## ScTiCuZn (F-43m)
r²SCAN results
ε″ (interband, 3 eV): 11
ε″ (interband, 5 eV): 6.4

## Ta5W (C2/m)
r²SCAN results
ε″ (interband, 0.5 eV): 69
ε″ (interband, 0.75 eV): 42
ε″ (interband, 1 eV): 18
ε″ (interband, 1.25 eV): 11
ε″ (interband, 1.5 eV): 9.3
ε″ (interband, 2 eV): 11

## Sc2NiIr3Si4 (P-4m2)
r²SCAN results
ε″ (interband, 3 eV): 12
ε″ (interband, 5 eV): 7.4

## TiPdPtGa (I-4m2)
r²SCAN results
ε″ (interband, 0.5 eV): 61
ε″ (interband, 0.75 eV): 53
ε″ (interband, 1 eV): 41
ε″ (interband, 1.25 eV): 31
ε″ (interband, 1.5 eV): 29
ε″ (interband, 2 eV): 20

## ScHf2ZnN (P4/mmm)
r²SCAN results
ε″ (interband, 3 eV): 19
ε″ (interband, 5 eV): 5.5

## ScCu2Zn2Ga2 (C2/m)
r²SCAN results
ε″ (interband, 0.5 eV): 71
ε″ (interband, 0.75 eV): 43
ε″ (interband, 1 eV): 34
ε″ (interband, 1.25 eV): 31
ε″ (interband, 1.5 eV): 27
ε″ (interband, 2 eV): 20

## Ti6SnBi2 (P-62m)
r²SCAN results
ε″ (interband, 3 eV): 12
ε″ (interband, 5 eV): 11

## TaNb2Mo (F-43m)
r²SCAN results
ε″ (interband, 3 eV): 22
ε″ (interband, 5 eV): 18

## WGaAl4 (P6322)
r²SCAN results
ε″ (interband, 3 eV): 28
ε″ (interband, 5 eV): 17

## Y3TaN4 (Cmmm)
r²SCAN results
ε″ (interband, 3 eV): 2.7
ε″ (interband, 5 eV): 3.8

## La2RuAgIn (P21/m)
r²SCAN results
ε″ (interband, 3 eV): 13
ε″ (interband, 5 eV): 6.9

## Mg2GaGe (P21/m)
r²SCAN results
ε″ (interband, 0.5 eV): 10
ε″ (interband, 0.75 eV): 7.1
ε″ (interband, 1 eV): 6.7
ε″ (interband, 1.25 eV): 7.5
ε″ (interband, 1.5 eV): 10
ε″ (interband, 2 eV): 18

## Nb2Be17 (R-3m)
r²SCAN results
ε″ (interband, 0.5 eV): 39
ε″ (interband, 0.75 eV): 45
ε″ (interband, 1 eV): 35
ε″ (interband, 1.25 eV): 28
ε″ (interband, 1.5 eV): 20
ε″ (interband, 2 eV): 19

## Mg3Pt3CuZn2 (P-62m)
r²SCAN results
ε″ (interband, 0.5 eV): 43
ε″ (interband, 0.75 eV): 48
ε″ (interband, 1 eV): 29
ε″ (interband, 1.25 eV): 24
ε″ (interband, 1.5 eV): 23
ε″ (interband, 2 eV): 13

## Ni2Ir (I4/mmm)
r²SCAN results
ε″ (interband, 0.5 eV): 97
ε″ (interband, 0.75 eV): 84
ε″ (interband, 1 eV): 60
ε″ (interband, 1.25 eV): 47
ε″ (interband, 1.5 eV): 37
ε″ (interband, 2 eV): 26

## PaIrAl (P-62m)
r²SCAN results
ε″ (interband, 0.5 eV): 53
ε″ (interband, 0.75 eV): 42
ε″ (interband, 1 eV): 30
ε″ (interband, 1.25 eV): 31
ε″ (interband, 1.5 eV): 25
ε″ (interband, 2 eV): 23

## Y2AuZn (P4/mmm)
r²SCAN results
ε″ (interband, 0.5 eV): 54
ε″ (interband, 0.75 eV): 56
ε″ (interband, 1 eV): 39
ε″ (interband, 1.25 eV): 22
ε″ (interband, 1.5 eV): 18
ε″ (interband, 2 eV): 11

## CaY (P-3m1)
r²SCAN results
ε″ (interband, 3 eV): 5.3
ε″ (interband, 5 eV): 2.9

## V3Cr2Ru (P4/mmm)
r²SCAN results
ε″ (interband, 0.5 eV): 43
ε″ (interband, 0.75 eV): 26
ε″ (interband, 1 eV): 22
ε″ (interband, 1.25 eV): 26
ε″ (interband, 1.5 eV): 29
ε″ (interband, 2 eV): 40

## LaTa2Ni9 (R-3m)
r²SCAN results
ε″ (interband, 3 eV): 14
ε″ (interband, 5 eV): 8.3

## ThAgSn (P63/mmc)
r²SCAN results
ε″ (interband, 3 eV): 14
ε″ (interband, 5 eV): 9.6

## V4CoIr4 (I4/mmm)
r²SCAN results
ε″ (interband, 3 eV): 34
ε″ (interband, 5 eV): 8.6

## La2Mg3Pd2Al (Cm)
r²SCAN results
ε″ (interband, 3 eV): 8.9
ε″ (interband, 5 eV): 6.7

## Pt5AuZn4 (P4/mmm)
r²SCAN results
ε″ (interband, 3 eV): 10
ε″ (interband, 5 eV): 6.0